Calculated properties

At the PBE0-D3(BJ)/SMD//B3LYP-D4 with no outer waters level, the reaction [Au(C$_3$H$_4$N$_2$)(OH)] + C$_3$H$_3$N$_2$⁻ ⇌ [Au(C$_3$H$_3$N$_2$)$_2$]⁻ + H$_2$O in aqueous solution (ligand, in any protonation state: imidazole) (remark: the same calculation in ωB97M-V/SMD missed its lab check; the method's mean absolute error on like measurements is 10.0 log units) shows a log stability constant (log₁₀ K) at 25 °C of 11.0.
According to HSE, Hf-site Zr adjacent to Hf-site In in monoclinic HfO$_2$ (charge +1, spin 1, about C1 symmetry, nucleus: O with 1 Zr at 2.15 Å, 1 In at 2.20 Å and 1 Hf at 2.28 Å, with the most spin) has an a$_{iso}$(¹⁷O) of -23.3 MHz, a ¹⁷O dipolar hyperfine coupling T (A∥ = a$_{iso}$ + 2T) of -61.2 MHz, a nuclear quadrupole coupling constant of ¹⁷O of -14.0 MHz, an electric field gradient asymmetry parameter of 0.17, a spin density integrated over the atom's Voronoi cell of 0.843 electrons and a s-orbital spin population in the atom's PAW sphere of 0.012 electrons.
According to r2SCAN+rVV10, rearranged, initially bare β-Si$_3$N$_4$(0001) with 2.0 N/nm² each replaced by 3 Br (lateral cell area of 1.50 nm²) (remark: a rebuilt layer, which a real surface needn't reach; from a provisional projection) has a mean ICOHP in the starting surface of the silicon–nitrogen back bonds that remain intact, surface Si subsequently bonded to 1 added Br of -7.50 eV and a mean ICOHP of the intact Si–N back bonds after modification, for surface Si bonded to 1 added Br of -7.93 eV.
According to PBEsol on HSE06 geometries, Ga-site Zn adjacent to Ga-site Mg in monoclinic Ga$_2$O$_3$ (charge 0, spin 1, on the Ga site with 4 O at a mean 1.84 Å and the Ga site with 6 O at a mean 2.00 Å, about C1 symmetry, nucleus: Mg with 6 O at 2.01 to 2.13 Å, part of the defect, 2.07 Å from the atom with the most spin) (remark: the ground state is unsure) has a C$_Q$(²⁵Mg) of -3.31 MHz and a spin density integrated over the atom's Voronoi cell of -0.003 electrons.
At the harmonic transition-state theory on RPBE//rev-vdW-DF2 level, dissociation of adsorbed CCHCHCHC into CCHCHCC* and H* on Si-terminated Mo$_5$Si$_3$(110) (remark: the barrier may be too low, as DFT didn't follow the whole path; a much lower path may exist) shows a decadic logarithm of the forward rate coefficient in s⁻¹ at 200 °C of 0.1, a decadic logarithm of the forward rate coefficient in s⁻¹ at 300 °C of 2.6, a decadic logarithm of the forward rate coefficient in s⁻¹ at 400 °C of 4.3 and a log10 of the reverse rate constant in s⁻¹ at 300 °C, per site at unit coverages of 5.0.
According to DLPNO-CCSD(T)/CBS//B3LYP-D4 plus ωB97M-V/SMD solvation, Si-Si bond oxidation in an aqueous medium with HO$_2$⁻ as the oxidant (silicon represented by a Si(SiH$_3$)(OH)$_2$-SiH$_3$ cluster) (+1 explicit H2O, [etchant] = 1 M, multi-step oxidation mechanism) (remark: this method missed its lab check; with so few waters the separated reactants lie too high, so the etchant seems too reactive) has a Gibbs free energy of the reactant complex relative to the separated reactants at 25 °C of -13.5 kJ mol⁻¹, a G(adduct intermediate) − G(separated reactants) at 25 °C of -9.0 kJ mol⁻¹, a Gibbs free energy of TS2 (Si–O formation, Si–Si and O–O cleavage, H transfer) relative to the separated reactants at 25 °C of -3.7 kJ mol⁻¹ and a G$_{rel}$ of the product complex (25 °C, reference: infinitely separated reactants) of -567.3 kJ mol⁻¹.
At the optB86b-vdW on r2SCAN geometries level, Si-site Na in Ti$_3$SiC$_2$ [P6$_3$/mmc, no. 194] (remark: not checked against measurements) shows a heat of solution of sodium (references: bulk Na and bulk Si) of 2.92 eV.
At the rev-vdW-DF2 level, the reaction RhCl(PF3)2* → RhCl(PF3)* + PF3* on Rh(211) precovered with 4.5 Si per nm² (1.78 nm² cell) (remark: this method missed its lab check on clean surfaces' barriers; a bond is so stretched that an adsorbate may be little more than its pieces; it may split as it lands; no saddle, as the path falls straight to the products; further bonds break past the saddle) shows an E$_{max}$(proposed path) − E(adsorbed reactant) of 0.00 eV.
At the DD-PBE0 on HSE06 geometries level, F in an interstitial position adjacent to antisite Si on the C sublattice in 4H-SiC (4H polytype, charge 0, spin 1/2, on the hexagonal site of C, about Cs symmetry, nucleus: Si with 3 C at 1.84 to 1.86 Å and 1 Si at 2.24 Å, 2.24 Å from the atom with the most spin) (remark: this charge is never the stable one; the isotropic part lacks core polarization) shows a ²⁹Si isotropic hyperfine coupling constant of -90.3 MHz and an A$_{dip}$(²⁹Si) (A∥ = A$_{iso}$ + 2A_dip) of -36.1 MHz.
According to r2SCAN-D4/SMD//B3LYP-D4 with 12 explicit outer waters, the complexation reaction [RhCl₃(H₂O)₃] + Cl⁻ ⇌ [RhCl₄(H₂O)₂]⁻ + H₂O in aqueous solution (remark: the same calculation in ωB97M-V/SMD missed its lab check; the method's mean absolute error on like measurements is 2.9 log units) has a log stability constant (log₁₀ K) at 25 °C of -3.4.
According to DD-PBE0 on HSE06 geometries, Ga-site W in cubic GaAs (charge 0, spin 1/2, about D2d symmetry, nucleus: W with 4 As at 2.45 Å, part of the defect and with the most spin) (remark: the ground state is unsure) has a spin density integrated over the atom's Voronoi cell of 0.766 electrons.
At the r2SCAN-D4//ωB97X-D3(BJ) level, the gas-phase protolysis Pt(CH3O)(MeCp)(CH3)2 + CH3OH → Pt(CH3O)2(MeCp)(CH3) + CH4 (remark: the same calculation in ωB97M-V missed its lab check on transition metals' reaction enthalpies) shows an enthalpy change of the reaction at 298 K of 10.1 kJ mol⁻¹.
According to harmonic transition-state theory on RPBE//rev-vdW-DF2, CH$_3$NCH$_2$(ads) → CH$_3$NCH(ads) + H(ads) on the Pt(111) surface has a decadic logarithm of the forward rate coefficient in s⁻¹ at 200 °C of 9.4, a decadic logarithm of the forward rate coefficient in s⁻¹ at 300 °C of 10.2, a decadic logarithm of the forward rate coefficient in s⁻¹ at 400 °C of 10.8, a log10 of the reverse rate constant in s⁻¹ at 300 °C, per site at unit coverages of 4.5 and a log10 of the reaction probability per gas-surface collision at 300 °C of -4.8.
According to LAK on r2SCAN geometries, an O atom (neighbours Zn at 1.99 Å (which has 4 O), In at 2.14 Å (6 O), In at 2.21 Å (5 O), In at 2.44 Å (6 O); 2.55 Å from the defect) at an O vacancy holding one H (charge -1; as H on metal; the missing O was bonded to 1 In and 2 Zn; nearest metals Zn at 1.6 Å, Zn at 1.8 Å, In at 1.8 Å, In at 2.8 Å and Zn at 2.8 Å) in amorphous In-Ga-Zn-O (In:Ga:Zn = 1:1:4) (remark: such values missed their lab check; a learned potential made the glass; metals trap two of the electrons, and in HSE06 such forms are almost never as stable as charge +1) has a ¹⁷O quadrupole coupling C_Q (eQV_zz/h) of 1.30 MHz and a quadrupolar asymmetry parameter η$_Q$ of 0.46.
At the r²SCAN level, Mo in place of Al at the Σ = 9 (221) symmetric tilt grain boundary (tilt axis [1-10]) in CsCl-type NiAl (solute concentration at the boundary of 1 atom/0.74 nm²) (remark: not checked against measurements; the cut leaves faces that lie above the crystal's plain ones) shows a change in ideal work of separation per segregant atom, Rice-Wang thermodynamic model, segregant at its most favourable site on either fracture surface (negative if embrittling) of 0.08 eV, a solute-induced change in work of separation, with the solute at its most stable site on either fracture surface of 0.02 J m-2 and a FS segregation energy of the solute from a substitutional site in bulk NiAl, minimum-energy site on either fracture surface (negative = bound) of -0.84 eV.
According to r2SCAN+rVV10, the band of the antisymmetric Zn-O stretch of O bonded to Hf and two Zn (one mode per cell) at the reacting site after the step O-H* + O-HfCl3* → (O)2HfCl2* + HCl (earlier: HfCl4 binds at O-H and loses Cl as HCl) on amorphous InGaZnO$_4$ surface model (OH coverage = 6.9 nm⁻²) (lateral cell size 1.2 nm²) (remark: such values missed their lab check in r2SCAN+rVV10; one small patch, and a learned potential made the glass; the product may have lower forms; less sure, as it couples to atoms that were held) has a ν̃_harm of 433 cm-1 and a harmonic wavenumber ν̃ of the deuterated analogue (D instead of H) of 434 cm-1.
At the HSE06 at r2SCAN's lattice level, H in an interstitial position adjacent to N-site S in c-BN (q = 0, C3v) shows a hydrogen–boron bond distance in the defect center of 1.138 Å.
At the r2SCAN ΔSCF on r2SCAN+rVV10 geometries level, an N atom (in C8H27HfN4; bonded to 2 C and Hf) of reacted Hf(NMe2)4 (turned into C8H27HfN4 (with H3 from the slab, on O)) on TiN(111) slab capped by a complete O plane in place of the next N plane, with one O–H bond per three capping O atoms (adsorbed at an areal density of 0.62/nm²) (remark: its lab check passed, but had no case like this; an idealized termination; other products may be lower; the hole is probably overscreened in this small cell; a charge-transfer final state, so the main line may lie higher) shows a N 1s BE (vs. E$_F$, one-point calibration to experiment) of 399.67 eV, a N 1s relative binding energy (substrate line set to zero) of 2.45 eV and a final-state (screening) contribution to the N 1s binding energy shift from the substrate line of 1.76 eV.
According to r²SCAN, H in an interstitial position adjacent to Al-site Sc in w-AlN (M$_{tot}$ = 1 μ_B at q = 0, M$_{tot}$ = 0 μ_B at q = -1) (remark: one charge is never the lowest (negative U); such values missed their lab check) has an emission FWHM at 0 K for electron capture in charge state 0 of 0.71 eV and an emission bandwidth at 0 K for hole capture by a center of charge -1 of 0.53 eV.
According to PBEsol ΔSCF on r2SCAN+rVV10 geometries, a surface Si atom (bonded to 3 O, and to O of the adsorbate; 1.4 Å below the adsorbate-free surface's top heavy atom) beside reacted atomic O (turned into HO2 (with OH from the slab, on Si)) on α-quartz SiO$_2$(10-10) surface with vicinal silanols at 7.6 per square nanometre (adsorbed at an areal density of 0.76/nm²) (remark: its lab check passed, but had no case like this; other products may be lower) has a Si 2p3/2 core ionization energy (relative to the vacuum level of the surface with no adsorbate, calibrated using one experimental peak) of 108.62 eV and a Si 2p3/2 relative binding energy (substrate line set to zero) of 0.09 eV.
At the binary-encounter-Bethe (BEB) theory on G0W0 levels//ωB97X-D3(BJ) level, gaseous SnHI2 (name: hydridodiiodotin) (remark: not checked against measurements) shows a k$_{ion}$ (Maxwellian electrons, k$_{BT}$ = 2 eV) of 1e-15 m³/s, a k$_{ion}$ (Maxwellian electrons, k$_{BT}$ = 3 eV) of 7e-15 m³/s, a k$_{ion}$ (Maxwellian electrons, k$_{BT}$ = 5 eV) of 3.7e-14 m³/s and a k$_{ion}$ (Maxwellian electrons, k$_{BT}$ = 10 eV) of 1.5e-13 m³/s.
At the ωB97M-V//ωB97X-D3(BJ) level, gaseous RhH(O)(CO)3 (remark: a species has a lower, rearranged form) shows a singlet–triplet splitting E(T) − E(S) of 42.1 kJ mol⁻¹.
According to PBE0-D3(BJ)//ωB97X-D3(BJ), the reactant complex of the gas-phase ligand exchange PtH2(MeCp)(CH3) + BH3 → PtH3(MeCp) + BH2CH3 (singlet state) (remark: not checked against measurements) has a H(298 K) − ΣH(free reactants, 298 K) of -53.9 kJ mol⁻¹.
At the HSE level, Al-site Ca adjacent to Al-site C in α-Al$_2$O$_3$ (most stable geometry for each charge state) (remark: the supercell may bias an open shell's anisotropy; a charge isn't stable at this strain; not checked against measurements) shows a ΔE$_{form}$ (-2% biaxial strain, (001) plane, q = -1, E$_F$ at VBM) of 848 meV.